When a substitutional rhenium impurity at the scandium site in Al3Sc in Pm-3m is calculated with LAK + defect scattering theory (remark: not checked against measurements), the residual resistivity per atomic percent in the dilute limit is 21.8 μΩ cm per at.%.

When gaseous SeHMe (name: hydrido(methyl)selenium) is calculated with ωB97M-V without VV10//ωB97X-D3(BJ), the molecular dipole moment is 1.31 D.

When Mg on Ga's site in wurtzite GaN in P63mc (charge -1, no free-carrier scattering, 1e20 defects/cm³) is calculated with HSE06 (partly with r²SCAN force constants) + T-matrix and Boltzmann transport (remark: the same calculation in r2SCAN missed its lab check on dopants that give free carriers), the average defect scattering rate of 1 THz phonons from mass contrast alone is 0.018 ns⁻¹, the average defect scattering rate of 1.5 THz phonons from mass contrast alone is 0.088 ns⁻¹, the average defect scattering rate of 2 THz phonons from mass contrast alone is 0.27 ns⁻¹, the average defect scattering rate of 3 THz phonons from mass contrast alone is 1.3 ns⁻¹, the average defect scattering rate of 4 THz phonons from mass contrast alone is 4.5 ns⁻¹ and the average defect scattering rate of 6 THz phonons from mass contrast alone is 35 ns⁻¹.

We ran PBEsol on polar Pca2₁ Hf0.5Zr0.5O2 containing Nd on 12.5% of cation sites together with compensating O-site vacancies on 3.12% of O sites (zero external stress, one Hf14Zr14Nd4O62 SQS supercell, one domain, index 1 for the long axis and 3 for the polar axis, pointing along P relative to fluorite) (remark: not checked against measurements) and found that its C44 is 69 GPa, its C55 is 55 GPa and its C66 is 91 GPa.